Simulation summary

According to transition-state theory on ωB97M-V//r2SCAN+rVV10, (cyclopentadienyl)tris(dimethylamido)hafnium adsorbed on beta-Si3N4 (0001) with 6.0 OH and 6.0 NH groups per nm² (in-plane cell area 1.50 nm²) (remark: not checked against measurements; the slab has a lower form) has an Arrhenius E_des for intact molecular desorption at 250 °C of 0.74 eV, a log10 of the molecular desorption rate constant in s⁻¹ at 150 °C of 10.2, a log10 of the molecular desorption rate constant in s⁻¹ at 250 °C of 11.9 and a log10 of the molecular desorption rate constant in s⁻¹ at 350 °C of 13.0. At the transition-state theory on ωB97M-V//r2SCAN+rVV10 level, Mo(CO)6 adsorbed on a full inhibitor layer of bis(dimethylamino)dimethylsilane (bound by SiMe2(NMe2)2 + H* → SiC4H12N* + C2H7N; 2.1 per nm²), less one molecule per cell, on amorphous SiO2 film surface with an areal OH density of 4.1/nm² (in-plane cell area 1.45 nm²) (remark: not checked against measurements; one patch of a glass that a learned potential made; the reference layer relaxed to a lower form; the slab has a lower form; with estimated vibrations) shows an Arrhenius E_des for intact molecular desorption at 250 °C of 0.54 eV, a log10 of the molecular desorption rate constant in s⁻¹ at 150 °C of 10.0, a log10 of the molecular desorption rate constant in s⁻¹ at 250 °C of 11.2 and a log10 of the molecular desorption rate constant in s⁻¹ at 350 °C of 12.0.